compound & symmetry & system & functional & remark & result \\
\hline
α-BeO & - & O-site vacancy (VO), spin state with total moment 0 μB for defect charge 0 and 1 μB for defect charge -1 & r2SCAN meta-GGA & one charge is never the lowest (negative U); this method missed its lab check & charge-state transition level (0/-) referenced to the VBM 7.70 eV; charge-state transition level (0/-) under the CBM 0.86 eV \\
additional rhodium atom in the amorphous Zn$_2$SiO$_4$ matrix & - & energetically preferred site of each cell, arithmetic mean over cells & DD-PBE0 on r²SCAN geometries & not checked against measurements; a learned potential made the glass & charge-state transition level (3+/+) referenced to the VBM 2.82 eV; charge-state transition level (+/0) referenced to the VBM 4.27 eV; charge-state transition level (0/-) referenced to the VBM 4.51 eV \\
monoclinic HfO2 & P21/c & Mg on Hf's site next to interstitial H, net spin 1 μB at charge 0 and 0 μB at charge -1 & r2SCAN meta-GGA & one charge is never the lowest (negative U); this method missed its lab check & charge-state transition level (0/-) referenced to the VBM 0.08 eV; charge-state transition level (0/-) under the CBM 4.51 eV \\
wurtzite ZnO & P6$_3$mc & substitutional Si on the O site (SiO) & r²SCAN with HSE06 band edges & an unsure finite-size correction; the host's gap may be too narrow; the carriers probably lie mostly on the host's atoms & charge-state transition level (6+/4+) referenced to the VBM 0.43 eV; charge-state transition level (6+/4+) under the CBM 2.12 eV \\
MgZn3Se4 & P-43m & Bi on Mg's site, an ordered alloy & DD-RSH-CAM & spin-orbit coupling matters here, and is left out; a lower state may be missing & charge-state transition level (+/0) referenced to the VBM 2.64 eV; charge-state transition level (+/0) under the CBM 0.73 eV; charge-state transition level (0/-) referenced to the VBM 3.13 eV; charge-state transition level (0/-) under the CBM 0.25 eV \\
C & Fd-3m & Au on C's site, net spin 2 μB at charge +1 and 3 μB at charge 0 & r2SCAN meta-GGA & the spin is unsure; this method missed its lab check & charge-state transition level (+/0) referenced to the VBM 1.30 eV; charge-state transition level (+/0) under the CBM 3.06 eV \\
α-Al$_2$O$_3$ & R$\bar{3}$c & O-site vacancy adjacent to substitutional Ga on the Al site (VO–GaAl), minimum-energy configuration at every charge state & DD-r²SCAN & not checked against measurements & charge-state transition level (0/-) referenced to the VBM 8.48 eV; dε(0/-1)/dP, referenced to the VBM 29 meV/GPa; pressure coefficient of the depth of the (0/-1) charge transition level below the conduction band edge 21 meV/GPa \\
an extra Ag atom in silicon-rich hydrogenated amorphous silicon nitride (SiN:H) with 13% H & - & mean over cells' lowest sites & DD-PBE0 on r²SCAN geometries & not checked against measurements; the glass is a bond-switching model; charge or spin leaves the guest in some cells & charge-state transition level (2+/+) referenced to the VBM 0.26 eV \\
monoclinic Ga$_2$O$_3$ & - & substitutional Au on the Ga site (AuGa), Ga site, CN = 6 (O), d$_{avg}$ = 2.00 Å, M = 1 μB (q = +1), 0 μB (q = 0) & HSE06 hybrid DFT & - & charge-state transition level (+/0) referenced to the VBM 1.99 eV; charge-state transition level (+/0) under the CBM 2.22 eV \\
orthorhombic Si$_2$CN$_4$ & Aea2 & Cu in an interstitial position (Cu$_\text{i}$) & HSE06 hybrid DFT & a lower state may be missing; less sure for a partly filled d or f shell; the host's gap may be too narrow; this method missed its lab check & charge-state transition level (2+/+) referenced to the VBM 0.40 eV; charge-state transition level (2+/+) under the CBM 5.38 eV; charge-state transition level (+/-) referenced to the VBM 3.82 eV; charge-state transition level (+/-) under the CBM 1.96 eV \\
bixbyite In2O3 & Ia-3 & N on O's site, net spin 1 μB at charge +2 and 0 μB at charge +1 & HSE06 hybrid DFT & one charge is never the lowest (negative U) & charge-state transition level (2+/+) referenced to the VBM 1.54 eV; charge-state transition level (2+/+) under the CBM 1.07 eV \\
additional molybdenum atom in the amorphous ZrO$_2$ matrix & - & energetically preferred site of each cell, arithmetic mean over cells & DD-PBE0 on r²SCAN geometries & not checked against measurements; a learned potential made the glass; charge or spin leaves the guest in some cells & charge-state transition level (3+/2+) referenced to the VBM 4.06 eV \\
orthorhombic ordered Mg$_{0.5}$Zn$_{0.5}$O & Pmc2$_1$ & P in an interstitial position (P$_\text{i}$), ordered alloy & DD-RSH-CAM & a lower state may be missing; the host's gap may be too wide; this method missed its lab check & charge-state transition level (3+/+) referenced to the VBM 3.98 eV; charge-state transition level (3+/+) under the CBM 1.76 eV; charge-state transition level (+/0) referenced to the VBM 4.16 eV; charge-state transition level (+/0) under the CBM 1.58 eV; charge-state transition level (0/-) referenced to the VBM 5.06 eV; charge-state transition level (0/-) under the CBM 0.67 eV \\
interstitial Sn impurity in hydrogenated silicon carbonitride dielectric (amorphous SiCN:H, [H] = 21 at.%) & - & energetically preferred site of each cell, arithmetic mean over cells & DD-PBE0 on r²SCAN geometries & not checked against measurements; the glass is a bond-switching model; the guest binds to a flaw of the glass in some cells; charge or spin leaves the guest in some cells; a charge between them is left out, as it didn't stay on the guest & charge-state transition level (4+/2+) referenced to the VBM 0.73 eV \\
normal spinel MgAl$_2$O$_4$ & - & Ti in an interstitial position (Ti$_\text{i}$) & r²SCAN with HSE06 band edges & a lower state may be missing; less sure for a partly filled d or f shell; an unsure finite-size correction; the host's gap may be too narrow & charge-state transition level (4+/3+) referenced to the VBM 2.67 eV; charge-state transition level (4+/3+) under the CBM 4.51 eV; charge-state transition level (3+/2+) referenced to the VBM 4.29 eV; charge-state transition level (3+/2+) under the CBM 2.89 eV \\
trigonal YOF & - & substitutional Li on the Y site (LiY) & G₀W₀@r²SCAN + r²SCAN relaxation energies & the host's gap may be too narrow; the carriers probably lie mostly on the host's atoms; not converged with the cell's size; not checked against measurements & charge-state transition level (0/2-) referenced to the VBM 2.26 eV \\
an adatom of H on free-standing monolayer WSi2N4 & - & - & r²SCAN+rVV10 + spin-orbit coupling & one charge is never the lowest in HSE06 (negative U); such values missed their lab check & charge-state transition level (+/0) referenced to the VBM 0.96 eV; charge-state transition level (+/0) under the CBM 1.27 eV; defect level ε(+1/0) with respect to the vacuum level -4.26 eV; charge-state transition level (0/-) referenced to the VBM 0.62 eV; charge-state transition level (0/-) under the CBM 1.61 eV; defect level ε(0/-1) with respect to the vacuum level -4.60 eV \\
monoclinic InGaZnO$_4$ & P2/m & Zn-on-Ga antisite adjacent to substitutional N on the O site (ZnGa–NO), with an ordered cation distribution, O site with local environment 2 Ga + 2 Zn, mean neighbour distance 1.99 Å, net spin moment 2 μB when the charge is +2 and 1 μB when it is +1, in a metastable geometry when it is +1 & HISS & one charge is never the lowest (negative U); this method missed its lab check & charge-state transition level (2+/+) referenced to the VBM 2.43 eV; charge-state transition level (2+/+) under the CBM 1.61 eV \\
cubic ordered Mg$_{0.125}$Zn$_{0.875}$Se & F$\bar{4}$3m & substitutional Al on the Mg site (AlMg), ordered alloy & DD-RSH-CAM + a hydrogenic model with r²SCAN's band mass & this method missed its lab check & charge-state transition level (+/0) referenced to the VBM 3.18 eV; charge-state transition level (+/0) under the CBM 0.02 eV \\
4H-SiC & - & substitutional Ti on the Si site adjacent to substitutional S on the C site (TiSi–SC), minimum-energy configuration at every charge state & DD-r²SCAN & not checked against measurements & charge-state transition level (2+/+) referenced to the VBM 2.04 eV; dε(+2/+1)/dP, referenced to the VBM 9 meV/GPa; pressure coefficient of the depth of the (+2/+1) charge transition level below the conduction band edge -6 meV/GPa \\
sinoite (Si$_2$N$_2$O) & - & substitutional C on the N site (CN), spin state with total moment 1 μB for defect charge 0 and 0 μB for defect charge -1 & DD-r²SCAN & - & charge-state transition level (0/-) referenced to the VBM 3.65 eV; charge-state transition level (0/-) under the CBM 4.40 eV \\
tetragonal ZrSiO$_4$ & I4$_1$/amd & substitutional Re on the Zr site (ReZr) & G₀W₀@r²SCAN + r²SCAN relaxation energies & spin-orbit coupling matters here, and is left out; less sure for a partly filled d or f shell; the host's gap may be too narrow; not converged with the cell's size; not checked against measurements & charge-state transition level (3+/2+) referenced to the VBM 1.14 eV \\
tetragonal Zn$_2$SnO$_4$ & P4$_1$22 & F in an interstitial position (F$_\text{i}$) & DD-RSH-CAM & a lower state may be missing; the host's gap may be too wide; the guest may have taken a host atom's site; this method missed its lab check & charge-state transition level (2+/+) referenced to the VBM 2.11 eV; charge-state transition level (2+/+) under the CBM 2.67 eV; charge-state transition level (+/-) referenced to the VBM 2.90 eV; charge-state transition level (+/-) under the CBM 1.88 eV \\
diamond-cubic Ge & Fd$\bar{3}$m & substitutional P atom adjacent to a substitutional Bi atom (PGe–BiGe), spin state with total moment 0 μB for defect charge +2 and 1 μB for defect charge +1 & DD-r²SCAN & one charge is never the lowest (negative U); the pair isn't bound at some charges & charge-state transition level (2+/+) referenced to the VBM 0.23 eV; charge-state transition level (2+/+) under the CBM 0.48 eV \\